PBEsol gives a single Ta adatom on 3% biaxially tensile-strained Ir(111) (remark: not checked against measurements) a lowest-barrier direction's hop activation energy of 0.596 eV.
RPBE gives a single Ag adatom on two layers of pseudomorphic Ag on Pt(111) (remark: not checked against measurements; the added element's arrangement is assumed) a lowest-barrier direction's hop activation energy of 0.021 eV.